Simulation summary

formula, symmetry, case, method, remark, result
NiWP2, P63/mmc, -, r2SCAN+rVV10, -, formation energy -0.52 eV/atom
HfBa6O8, Fm-3m, "neutral missing barium atom, periodic cell with 30 atoms", DFT-PBEsol, "doubtful: the moment doesn't fit the electron count, so bands are partly filled on this k-mesh", calculated widest gap near the Fermi level 2.620 eV; calculated gap between filled and empty levels 0.000 eV
Ni3Co2Fe3, P4mm, "manganese at the iron position (site 1 of 3), 16.7% Mn doping", DFT-PBEsol, doubtful, density of states within about 0.4 eV of the Fermi level 1.165 states/eV per atom; spin polarisation near the Fermi level -35.93 %; net spin moment of the cell 18.1 μB; largest spin moment on one atom 2.578 μB
Sn2ZnBeAs4, I-42m, "(100) surface plane, 14.4-Å-thick slab", PET-MAD-S 1.6 (machine-learned potential), -, surface energy 0.97 J/m2